Simulation summary

near-interface Si_Zn plus H in an a-HfO2/a-InGaZn4O7 stack, 2.3 angstroms inside the InGaZn4O7 (amorphous) from interface 1 by HSE06 (remark: one site in one model; not checked against measurements) => binding energy (positive if bound) relative to interstitial H 5.8 Å into the amorphous InGaZn4O7, Fermi level at the VBM of amorphous InGaZn4O7 0.04 eV, H binding energy relative to interstitial H 5.8 Å into a-InGaZn4O7, positive if bound, EF at midgap of a-InGaZn4O7 0.04 eV, H dissociation energy to interstitial H 5.8 Å into a-InGaZn4O7, EF at the CBM of a-InGaZn4O7 0.04 eV